According to r2SCAN+rVV10, MgCd3S4 (Pmn21) has a bulk modulus B of 62 GPa.
At the HSE06 level, bismuth scandium oxide (R3c, #161) shows a theoretical energy gap of 4.3 eV.
According to r2SCANh, Mg15CdZn8Se16S8 (P1) has a total magnetic moment per atom of 0.0 μ_B/atom.
According to the study of a defect (r2SCAN, against HSE06's band edges), a Fe(Zr) center in Zr2TiO6 (P4_2/mnm, #136) has an energy of formation of the defect with the Fermi energy at the gap centre, in the growth limit that favours it of 0.37 eV.
According to r²SCAN, NdScSb (I4/mmm, #139) (remark: 4f moments left out) has a total magnetic moment per atom of 0.0 μ_B/atom.
At the HSE06 level, Bi2InNbO7 (Pmna, #53) shows a formation energy per atom of -1.7 eV per atom.
According to r²SCAN, the ScZrC2 (10-14) surface (R-3m, #166) (remark: on (10−14), O next to Sc, H to C and Sc) has a r²SCAN barrier height ΔE‡ for dissociating adsorbed H2O of 0.27 eV and an energy of the H2O dissociation transition state with the r2SCAN functional of -0.436 eV.
According to r²SCAN, Tm4Ga3Si (Pmm2, #25) has an average formation energy E_f for a vacancy set of 2.21 eV.
At the r²SCAN level, the YSc2Mg2 (151) surface (Cmcm, #63) shows a surface energy γ of 1.0 J/m2.
According to PBEsol, Y3Te2Se (C2/m, #12) has a shear modulus G of 30 GPa and an elastic modulus (E) of 79 GPa.
At the rev-vdW-DF2 level, aluminium monoselenide (R3m, #160) shows a total magnetic moment per atom of 0.0 μ_B/atom.
According to r²SCAN, the Sc3Sn7 (130) surface (Cmmm, #65) has a work function φ of 4.3 eV.